{"formula": "zirconium diboride", "sg": "P6/mmm", "case": "solute Cr atoms, rich limits set by the pure elements or spontaneous vacancies, ignoring other compounds", "xc": "optB86b-vdW on r²SCAN geometries", "remark": "the same calculation in r2SCAN missed its lab check; may not be converged with the cell's size; this route is in doubt", "equilibrium Ea for Zr-vacancy-assisted diffusion from the ground-state site, Zr-rich [eV]": 10.26, "B-rich equilibrium activation enthalpy of diffusion via V_Zr, with its most stable site as the zero of energy [eV]": 7.10}
{"formula": "SiHI2 adsorbed on Ru/Si-terminated CsCl-type RuSi(110) precovered with 2.1 tmm per nm²", "case": "0.97 nm² cell, tmm: trimethylenemethane", "xc": "optB88-vdW//rev-vdW-DF2", "remark": "the same calculation in rev-vdW-DF2 missed its lab check on clean surfaces", "formation energy (gas-phase references: HI, SiH4, H2) [eV]": -3.45, "ΔΔE_ads vs. clean surface (positive = weaker binding) [eV]": 0.00}
{"formula": "amorphous In-Zn oxide (In:Zn = 5:1)", "case": "In atom (bonded to 6 O; 3.39 Å from the defect) at interstitial H (charge -1; as H on metal; nearest metals In at 1.8 Å, In at 1.9 Å, In at 2.1 Å, Zn at 3.1 Å and In at 3.4 Å)", "xc": "r2SCAN meta-GGA", "remark": "such values missed their lab check, which had only other elements; a learned potential made the glass; the structure isn't a minimum in HSE06; usually not the lowest form at this charge", "C_Q(¹¹⁵In) [MHz]": 177, "quadrupole asymmetry parameter η": 0.75}
{"formula": "initially bare monoclinic HfO2(-111), after adding 10.7 HF per nm²", "case": "one impact of a neutral 25 eV Ar atom, incident along the normal, aimed at a point 0.1 Å from the highest Hf atom, on a line that passes 1.08 Å from F 1.5 Å above the top and 1.79 Å from F 0.9 Å above the top, slab at 0 K", "xc": "r²SCAN molecular dynamics", "remark": "the total energy wasn't well conserved; one trajectory, not a mean", "maximum recoil energy of any O target atom [eV]": 1.47, "maximum recoil energy of any Hf target atom [eV]": 4.75, "maximum recoil energy of any F target atom [eV]": 9.08, "maximum recoil energy of any H target atom [eV]": 0.55}
{"formula": "BPSG with an atomic ratio B:P:Si = 3:2:14 (modeled as Si28B6P4O75)", "case": "reaction P-O + H2S → P-SH + H-O of one molecule with one P-O bond, at one 1.59 Å bond picked as typical, with the attacked P bonded to 4 O, and the leaving O to 1 P and 1 Si at an angle of 129° to the bond, at the transition state", "xc": "r²SCAN+rVV10", "remark": "the glass is a bond-switching model; other bonds change too; the highest of 2 saddles; a higher saddle may lie on the way", "imaginary vibrational frequency with the remaining glass atoms frozen [cm⁻¹]": 90, "interatomic distance from the attacked P center to the leaving-group O [Å]": 2.26, "P(attacked)–S(molecule) distance [Å]": 2.04, "distance between the S of the molecule and the transferred H [Å]": 3.73, "distance between the leaving O and the transferred H [Å]": 1.60}
{"formula": "low-cristobalite SiO2(101) (single-silanol coverage: 4.9 nm⁻²)", "case": "band of the Si-O stretch of OH bonded to In and Si (one mode per cell) at the reacting site after the step O-H* + InMe3 → O-InMe2* + CH4, 1.6 nm² cell", "xc": "r²SCAN+rVV10", "remark": "such values missed their lab check in r2SCAN+rVV10; the product may have lower forms", "harmonic frequency [cm⁻¹]": 862, "harmonic frequency ω of the deuterated analog (D for H) [cm⁻¹]": 862}
{"formula": "the gas-phase addition RuOF4 + HBr → Ru(OH)BrF4", "xc": "ωB97X-D3(BJ)", "remark": "spin-contaminated", "hydrogen–bromine distance across the broken bond in the product [Å]": 2.78, "MBO of the broken H–Br bond in the product": 0.00, "newly formed Ru–Br bond distance in the product [Å]": 2.52, "BO_Mayer(Ru–Br) of the new bond in the product": 0.70, "newly formed H–O bond distance in the product [Å]": 0.97, "BO_Mayer(H–O) of the new bond in the product": 0.93}
{"formula": "hexagonal lanthanum oxide", "sg": "P-3m1", "case": "chromium at the lanthanum position, net spin 5 μB at charge -2 and 4 μB at charge -3", "xc": "HISS", "remark": "one charge is never the lowest (negative U); the spin is unsure; it has rearranged away from the named sites", "offset ΔQ of the potential energy curve minima for charge states -2 and -3 [amu^½ Å]": 5.66, "largest atomic displacement between the -2 and -3 charge states [Å]": 0.45}
{"formula": "cristobalite-like GeSe2", "sg": "I-42d", "case": "Pd on Ge's site", "xc": "DD-RSH-CAM", "nearest-neighbour distance dNN of Pd (neighbour: Se), charge -1 [Å]": 2.41, "distance of the Pd atom from the lattice site, charge -1 [Å]": 0.39, "nearest-neighbour distance dNN of Pd (neighbour: Se), charge -2 [Å]": 2.45, "distance of the Pd atom from the lattice site, charge -2 [Å]": 0.03, "nearest-neighbour distance dNN of Pd (neighbour: Se), charge -3 [Å]": 2.44, "distance of the Pd atom from the lattice site, charge -3 [Å]": 0.62}
{"formula": "Ir in place of one Mo atom 1.2 Å below the Si-terminated hexagonal MoSi2(10-11) surface", "xc": "rev-vdW-DF2", "remark": "this method missed its lab check on pure metals", "substitutional energy of Ir at the Mo site (μ_Ir and μ_Mo from the pure solids) [eV]": -0.28, "E_seg (vs. equivalent site 4.6 Å deep, negative when this site is preferred) [eV]": -0.91}
{"formula": "the reaction N2H4* → NH2NH* + H* on Rh(111) precovered with 1.9 (EtCp) per nm²", "case": "1.57 nm² cell", "xc": "r²SCAN+rVV10//rev-vdW-DF2", "remark": "the same calculation in rev-vdW-DF2 missed its lab check on clean surfaces' barriers; any barrier to entering the layer is left out; the slab's lower magnetic state isn't used", "transition-state energy relative to the gas-phase reactant [eV]": -0.40}
{"formula": "bulk crystalline MnCl2", "sg": "R-3m", "case": "etch reaction MnCl2(s) + 2 THF(g) → MnCl2(THF)2(g)", "xc": "RPBE//r²SCAN+rVV10", "remark": "only r2SCAN+rVV10 has a lab check's verdict", "overall reaction energy per atom removed [eV]": -0.03}
{"formula": "RhCl(CO)2 adsorbed on Si-terminated MnP-type RhSi(011) (axes b < a < c) precovered with 3.8 N(CH3)2 per nm²", "case": "1.58 nm² cell", "xc": "optB88-vdW//rev-vdW-DF2", "remark": "the same calculation in rev-vdW-DF2 missed its lab check on clean surfaces; it may split as it lands", "ΔΔE_ads vs. clean surface (positive = weaker binding) [eV]": 0.11}
{"formula": "reaction MoH2Cp2* + H* → MoH2(Cp)* + CpH* on Mo(111)", "xc": "harmonic transition-state theory on r²SCAN+rVV10//rev-vdW-DF2", "remark": "the same calculation in rev-vdW-DF2 missed its lab check on barriers; an adsorbate's ring lies on the surface, and has nearly left its metal; the saddle is only one stage's, and another may be higher; the barrier may be far too high, as the path may not begin at the reactant's lowest pose; DFT didn't follow the whole path", "log10 k_fwd (s⁻¹ per site, unit coverages) at 200 °C": -7.8, "log10 k_fwd (s⁻¹ per site, unit coverages) at 300 °C": -4.1, "log10 k_fwd (s⁻¹ per site, unit coverages) at 400 °C": -1.5}
{"formula": "non-crystalline In–Ga–Zn oxide with [In]:[Ga]:[Zn] = 10:1:1", "case": "O atom (bonded to 4 In; 2.85 Å from the defect) at interstitial H (charge -1; as H on metal; nearest metals In at 1.8 Å, In at 2.6 Å, In at 2.9 Å, In at 3.0 Å and In at 3.1 Å)", "xc": "r2SCAN meta-GGA", "remark": "such values missed their lab check; a learned potential made the glass; the structure isn't a minimum in HSE06; usually not the lowest form at this charge", "C_Q(¹⁷O) [MHz]": 3.35, "quadrupole asymmetry parameter η": 0.56}
{"formula": "AlMe2(OiPr) adsorbed on amorphous Al2O3 with 7.2 F per nm²", "case": "coverage 0.90 per nm², intact", "xc": "r²SCAN+rVV10", "remark": "one small patch, and a learned potential made the glass; the surface is metastable, as it has a lower form; a bond of the surface opens", "net QTAIM charge of the adsorbate [e]": 0.07, "VL shift upon adsorption [eV]": -0.53}
{"formula": "Al7BN8", "sg": "Cm", "case": "manganese at the boron position, an ordered alloy, with the pure elements as reservoirs", "xc": "HSE06 hybrid DFT", "remark": "a hybrid suits this metal reservoir poorly; not checked against measurements", "energy of defect formation with the Fermi level at the gap centre [eV]": -0.78, "stable charge state q at midgap EF [e]": -1, "E_f(q = +2, EF = E_VBM) [eV]": -1.31, "E_f(q = +1, EF = E_VBM) [eV]": -0.95, "E_f(q = 0, EF = E_VBM) [eV]": -0.11, "E_f(q = -1, EF = E_VBM) [eV]": 1.75}
{"formula": "an N vacancy with added F near the interface of SiO2 on GaN(1-100)", "case": "0.5 Å into the GaN from interface 1", "xc": "HISS", "remark": "one site in one model; a metastable level in HSE06; the same calculation in HSE06 missed its lab check", "+2/+1 trap level above the GaN valence band edge [eV]": 2.31, "+1/0 trap level above the GaN valence band edge [eV]": 1.96}
{"formula": "ordered Hf0.5Zr0.5O2", "sg": "Pc", "case": "gallium at the hafnium position paired with yttrium at the zirconium position, polar orthorhombic phase, Hf and Zr in alternate (001) planes, charge -1, spin 1/2, about C1 symmetry, nucleus: Ga with 6 O at 1.98 to 2.06 Å, part of the defect, 2.0 Å from the atom with the most spin", "xc": "DD-PBE0 on HSE06 geometries", "remark": "this charge is never the stable one; the isotropic part lacks core polarization", "A_iso(⁶⁹Ga) [MHz]": -80.1, "b(⁶⁹Ga) (axial hf term, A∥ = a + 2b) [MHz]": 0.81}
{"formula": "ZrO2(-111) (monoclinic, hydroxylated, bridging OH at 4.5 nm⁻²)", "case": "surface Zr atom (bonded to 7 O, and to O of the adsorbate; 1.2 Å below the adsorbate-free surface's top heavy atom) beside intact adsorbed dicobalt hexacarbonyl tert-butylacetylene, coverage 0.75 per nm²", "xc": "r²SCAN+rVV10", "remark": "at best metastable, as a reacted form is lower", "Zr-O bond length (min) [Å]": 2.08, "longest Zr–O bond length [Å]": 2.42, "distance from surface Zr to the bonded O atom of the adsorbate [Å]": 2.71}
{"formula": "amorphous InGaZnO4 of low density (5.53 g/cm³)", "case": "Zn atom (bonded to 4 O; 3.34 Å from the defect) at an O vacancy holding one H (charge -1; as H on metal; the missing O was bonded to 1 Ga and 2 Zn; nearest metals Zn at 1.2 Å, Zn at 1.8 Å, Ga at 1.9 Å, Zn at 3.3 Å and Ga at 3.8 Å)", "xc": "LAK on r²SCAN geometries", "remark": "such values missed their lab check; a learned potential made the glass; it may ionize in a larger cell; metals trap two of the electrons, and in HSE06 such forms are almost never as stable as charge +1", "⁶⁷Zn quadrupolar coupling constant C_Q [MHz]": -28.3}
{"formula": "SiH2OC(CH3)(CHC(CH3)(O)) surface species on Ir(100)", "xc": "r²SCAN+rVV10//rev-vdW-DF2", "remark": "the same calculation in rev-vdW-DF2 missed its lab check", "ΔE_form (ref. CH4(g), H2O(g), SiH4(g), H2(g)) [eV]": 1.75}
{"formula": "magnesium oxide", "sg": "Fm-3m", "case": "palladium at the magnesium position, charge -1, spin 1/2, about D4h symmetry, nucleus: Mg with 6 O at 1.99 to 2.12 Å, 4.23 Å from the atom with the most spin, mean of 4 alike", "xc": "PBEsol on HSE06 geometries", "²⁵Mg quadrupolar coupling constant CQ [MHz]": -4.86, "site spin magnetisation (Voronoi-cell integration) [electrons]": 0.006}
{"formula": "Al(111)-supported Pd2 cluster", "case": "lowest form found, unreacted with the surface", "xc": "RPBE", "remark": "the same calculation in r2SCAN+rVV10 missed its lab check; this method wrongly makes the bulk metal magnetic", "formation energy per metal atom (reference: bulk metal) [eV]": -0.65}